DFT results

A C atom (in CH2; bonded to 2 H, and to O and Si of the surface) of reacted CH2 (turned into CH3O (with OH from the slab, on Si)) on SiO₂(0001) (α-quartz, 9.7 geminal silanols/nm²) (0.70 nm⁻² coverage) was studied in r2SCAN ΔSCF on r2SCAN+rVV10 geometries (remark: not checked against measurements; other products may be lower), where its C 1s chemical shift referenced to the carbon atom bonded to 4 H in the free CH₄ molecule equals 0.83 eV, its initial-state contribution to the C 1s core-level shift relative to C bonded to 4 H in gas-phase CH₄ equals 2.40 eV and its final-state effect on the C 1s core-electron binding energy shift from C bonded to 4 H in gaseous CH₄ equals -1.57 eV.